First-principles data

Calculations on tetragonal MnCuRbS2 (I-4m2) with r2SCAN meta-GGA yield a net magnetization of 0.00 μB/atom.